Calculated properties

Within r2SCAN+rVV10, CO adsorbed on bare cubic TaN(100), distorted (coverage 0.65 per nm², reacted: CNO (with N from the surface, on Ta)) (remark: this method missed its lab check; the thin slab distorts; the surface is metastable, as it has a lower form; other products may be lower) is found to have a reactive adsorption energy from the gas (negative if exothermic) of -2.72 eV.
Within CCSD(T)//PBE0-D3(BJ), the gas-phase reaction AuMe3(vtms) → AuMe3 + SiMe3(vinyl) (vtms: vinyltrimethylsilane) is found to have a bond dissociation enthalpy at 298 K of 86.0 kJ/mol.
Within r2SCAN+rVV10, wurtzite ZnO with Si on 4.17% of the cation sites and compensating vacancies on 4.17% of the cation sites (stress-free, one quasi-random Zn44Si2O48 cell) is found to have a density of 5.528 g/cm³, an effective polar phonon frequency (perpendicular to c) of 392 cm-1 and an effective polar phonon frequency (along c) of 365 cm-1.
the surface reaction HCN_ads → CN_ads + H_ads on Al$_{3}$Sc(111), Al/Sc termination was studied in harmonic transition-state theory on rev-vdW-DF2 (remark: this method missed its lab check on barriers; the surface itself rearranges), where its log10 of the backward rate constant in s⁻¹ (300 °C, per site at unit coverages) equals 3.4.
Within rev-vdW-DF2//r2SCAN+rVV10, the reaction O-H* + SiMe2(NMe2)2 → O-SiMe2(NMe2)* + HNMe2 (SiMe2(NMe2)2 = bis(dimethylamino)dimethylsilane) on amorphous TiO2 with 4.1 OH per nm² (1.46 nm² cell) (remark: not checked against measurements; one patch of a glass that a learned potential made) is found to have a reaction energy (from the separated reactants to the adsorbed products) of -1.82 eV, a reaction energy (from the separated reactants to the separated products) of -1.26 eV and a desorption energy of the gaseous product of 0.56 eV.
Ag$_\text{Mo}$ in MoSi$_{2}$ (moly disilicide) [I4/mmm] was studied in optB86b-vdW on r2SCAN geometries (remark: not checked against measurements; may not be converged with the cell's size), where its solution energy (against bulk Ag and bulk Mo) equals 3.96 eV.
CH$_{3}$CH(CH$_{2}$)CH$_{3}$ ligand loss from Al(CH$_{3}$CH(CH$_{2}$)CH$_{3}$)F* to give AlF* and CH$_{3}$CH(CH$_{2}$)CH$_{3}$* on the Al-terminated (110) surface of Al$_{3}$Ti was studied in rev-vdW-DF2 (remark: this method missed its lab check; the top lies below the separated reactants or products), where its activation barrier from the adsorbed reactant equals 0.48 eV.
A Ga atom (bonded to 4 O; 3.00 Å from the defect) at interstitial H (charge -1; as H on metal; nearest metals Ga at 1.6 Å, Zn at 1.8 Å, Ga at 3.0 Å, Ga at 3.3 Å and Zn at 3.4 Å) in amorphous 1:3:2 indium-gallium-zinc oxide was studied in LAK on r2SCAN geometries (remark: such values missed their lab check; a learned potential made the glass; usually not the lowest form at this charge), where its quadrupole coupling C_Q of ⁷¹Ga equals 20.0 MHz.
Within r2SCAN with semicore states, an O atom (bonded to 1 In and 3 Zn at 1.90 to 2.15 Å) in amorphous In-Zn mixed oxide with a molar In-to-Zn ratio of 1:2 (pristine structure from quench run 1) (remark: such values missed their lab check; a learned potential made the glass) is found to have a quadrupole coupling C_Q of ¹⁷O of -2.67 MHz.
The reaction [C6H5N]H* + Ru(EtCp)2 → [C6H5N]Ru(EtCp)* + EtCpH (Ru(EtCp)2 = bis(ethylcyclopentadienyl)ruthenium) at a full inhibitor layer of aniline (bound by aniline + OH* → C6H6N* + H2O; 4.5 per nm²), less one molecule per cell, on amorphous Al$_{2}$O$_{3}$ with 7.2 OH/nm² (supercell area 1.11 nm², p$_{gas}$ = 10 Pa) was studied in transition-state theory on optB88-vdW//r2SCAN+rVV10 (remark: not checked against measurements; a higher saddle may lie on the way; crowded by its periodic images; one patch of a glass that a learned potential made; the slab has a lower form; with estimated vibrations), where its log10 of the net rate per site in s⁻¹, ignoring competing reactions (150 °C) equals -36.3, its log10 of the net rate per site in s⁻¹, ignoring competing reactions (250 °C) equals -29.8 and its log10 of the net rate per site in s⁻¹, ignoring competing reactions (350 °C) equals -25.4.
Within r2SCAN ΔSCF, a Hf atom (bonded to 6 O at 1.95 to 2.20 Å; bonded to the added O; 3.9 Å into the amorphous HfO2 from the electrode's outer plane) at interstitial O (4.3 Å into the amorphous HfO2 from the electrode's outer plane) in a stack of amorphous HfO2 between TiN(001) electrodes with 5.2 more O per nm² (remark: atoms' shifts narrowly missed their lab check; one small model of the interface; the stack has a lower, rebuilt form; includes a wider rearrangement of the stack; atoms move off their sites; the shift's zero is unsure by a few tenths of an eV; the frozen core made Hf's shifts 21% too large in test molecules) is found to have a core-level Hf 4f binding-energy shift (relative to the mean line 3 to 5.5 Å from the metal in the amorphous HfO2 without the defect) of -0.26 eV.
Within rev-vdW-DF2//r2SCAN+rVV10, the reaction N-H* + HfCp(OMe)3 → N-Hf(C5H5)(OMe)2* + MeOH (HfCp(OMe)3 = (cyclopentadienyl)trimethoxohafnium) at a full inhibitor layer of acetylacetone (enol) (bound by Hacac + NH2* → C5H7O2* + NH3; 3.4 per nm²), less one molecule per cell, on amorphous Si3N4 with 4.3 NH2 and 4.3 NH per nm² (1.16 nm² cell) (remark: not checked against measurements; its edge-sharing tetrahedra may be unusually reactive; one patch of a glass that a learned potential made; the slab has a lower form) is found to have a transition-state energy (relative to the separated reactants) of 1.16 eV, an activation barrier (from the adsorbed state) of 1.85 eV, a shift of the transition-state energy by the inhibitor (inhibited less uninhibited surface, each at its best site) of 1.54 eV, a reaction energy (from the separated reactants to the adsorbed products) of 0.80 eV and a reaction energy (from the separated reactants to the separated products) of 0.98 eV.
An ordered monolayer of the carboxylic acid C7H6O2 (R-COOH → RCOO* + ½ H2, R = phenyl) on unmodified ruthenium (0001) (3.17 molecules/nm², 1 per cell) was studied in rev-vdW-DF2 (remark: this kind of calculation missed its lab check), where its monolayer thickness (from the uncoated surface's top atom to the molecules', not counting H) equals 7.0 Å.
Within rev-vdW-DF2, RuCl2(CO)3 adsorbed on Ru/Si-terminated CsCl-type RuSi(110) is found to have a zero-point energy change on adsorption of -0.03 eV, a net Bader charge on the adsorbate of -0.99 e, a work function change on adsorption (one adsorbate per 0.97 nm²) of 0.49 eV and a highest harmonic wavenumber of the adsorbate of 2053 cm-1.
Br atom loss from gaseous PtBr(CO)$_{2}$ to form Pt(CO)$_{2}$ was studied in r2SCAN-D4//ωB97X-D3(BJ) (remark: not checked against measurements), where its bond dissociation energy at 0 K equals 1.87 eV.
Within r2SCAN, Pt_Ti at the (0001) I2 stacking fault in Ti (titanium) [P6$_{3}$/mmc] (remark: this method probably overstates the magnetism) is found to have a magnetic moment of Pt (on the site nearest the fault plane) of 0.00 μB.
wz-GaN with a cation-site Gd concentration of 4.17% (zero stress, one Ga$_{46}$Gd$_{2}$N$_{48}$ special quasirandom structure (SQS), single-domain) was studied in r2SCAN (remark: not checked against measurements), where its elastic constant C11 equals 338 GPa, its elastic constant C12 equals 130 GPa, its elastic constant C13 equals 101 GPa, its elastic constant C33 equals 365 GPa and its elastic constant C44 equals 90 GPa.
One Kr atom in amorphous organosilica (SiCOH) with a quarter of its siloxane linkages replaced by Si-CH$_{2}$-Si (represented by Si$_{32}$C$_{16}$O$_{48}$H$_{32}$) (one cell's bottleneck, ring composition 10 Si, 3 C, 7 O, center 1.6 Å from the nearest unperturbed host atom, shortest guest–host distance 2.42 Å (Kr–H)) was studied in r2SCAN+rVV10 (remark: the glass is a bond-switching model), where its length of the hop over the barrier equals 6.7 Å, its largest net move of an atom of the glass in the hop over the barrier equals 0.4 Å, its barrier of that single hop from its shallower side (at coarser settings) equals 1.01 eV and its barrier of that single hop from its deeper side (at coarser settings) equals 1.81 eV.
a regular O atom near the interface of amorphous HfO2 on amorphous InGa3Zn2O8 (5.5 Å into the amorphous HfO2 from interface 2, total charge +1, reaction: O-H → H on another O, sought towards the channel's middle) was studied in HISS (remark: one path at one site in one model; not checked against measurements), where its forward barrier equals 0.01 eV, its reverse barrier equals 0.76 eV and its reaction energy (final less initial state) equals -0.75 eV.
Within r2SCAN+rVV10//rev-vdW-DF2, the sublimation Zn2(C8H18NO)2(Et)2(s) → Zn2(C8H18NO)2(Et)2(g) (C8H18NO has SMILES CC(CN(C)C)C(C)(C)[O-]) (molecular crystal, space group P21/c, 2 formula units per primitive cell) (remark: the same calculation in rev-vdW-DF2 missed its lab check on differences between like compounds) is found to have a static sublimation energy (no vibrations) of 143.8 kJ/mol and a sublimation enthalpy at 298 K of 140.5 kJ/mol.
One H2 molecule in a-SiO$_{2}$ (lowest-energy site in one cell, centered 3.22 Å from the nearest atom of the pristine glass, shortest contact H–O 2.97 Å) was studied in r2SCAN on r2SCAN+rVV10 geometries (remark: not checked against measurements; a learned potential made the glass), where its solution energy (from the free gas, negative if bound) equals -0.04 eV.
Within RPBE, the bcc Mo(110) / 7.2 F atoms per nm² / hcp Ru(0001) junction (written bottom/top, 14:15 surface unit cells matched, mismatch strain up to 1.4%, each crystal twisted by 11° from the previous one (close-packed rows)) (remark: the same calculation in r2SCAN missed its lab check; an idealized interface; the parted faces rebuild) is found to have a work of separation (at the weakest cut) of 1.80 J/m².
The reaction Co(CO)2* + 2 Cl* → Co vacancy + CoCl2(CO)2(g) at a top Co atom (originally bonded to 5 Cl) on CoCl2(10-14) (1.49 nm² cell) was studied in RPBE//r2SCAN+rVV10 (remark: not checked against measurements; another spin state is close in energy), where its desorption energy of the etch product equals 0.16 eV.
Within RPBE//rev-vdW-DF2, the reaction Ti(C6H6)2(g) + 1/2 [AlI3]2(g) + 3/2 H2(g) → TiAl(s) + 2 C6H6(g) + 3 HI(g) (remark: this method missed its lab check, putting depositions too far uphill) is found to have an electronic reaction energy of 1.74 eV, a reaction free energy with each gas at 1 bar (200 °C) of 0.28 eV, a reaction free energy with each gas at 1 bar (300 °C) of 0.00 eV and a reaction free energy with each gas at 1 bar (400 °C) of -0.28 eV.